First-principles data

Crystal, Symmetry, Case, Functional, Remark, Result, experiment
Cu2Ge2Th, "P4/nmm, tetragonal", -, PBEsol, without LO-TO splitting, highest-frequency Γ mode without LO–TO splitting 252 cm⁻¹, -
FNa, "P6_3/mmc, hexagonal", -, PBEsol, -, K_0 39 GPa, "FNa (Fm-3m): bulk modulus = 48.2 GPa (298 K, adiabatic, from single-crystal elastic constants, ultrasonic)"
AgBMgO3, "P6_3/mmc, hexagonal", -, r²SCAN+rVV10, -, lowest zone-center optical phonon frequency (negative if imaginary) -201.3 cm⁻¹, -
diamond (C), -, +2% biaxial (001) strain at constant perpendicular cell length, PBE+D3(BJ), -, "strain-induced change in total energy 15.97 meV/atom; average in-plane normal stress (+ tensile, − compressive) 22.07 GPa", -
SeTeW, -, "sheet, biaxially strained in plane by +0.75%", Stillinger-Weber (force field), without LO-TO splitting, highest-frequency Γ mode without LO–TO splitting 339 cm⁻¹, -
Cd5SeTe4, Imm2, -, Stillinger-Weber (force field), -, K_0 44 GPa, -
C2N3Nb3Zr2, "Cm, monoclinic", -, PET-OMAD-S (machine-learned potential), without LO-TO splitting, highest-frequency Γ mode without LO–TO splitting 642 cm⁻¹, -
Mo5W2, "C2/m, monoclinic", uniaxially strained by -1.5% along [001], LDA, -, density of states N(E) averaged over approximately E_F ± 0.2 eV 0.572 states/eV per atom, -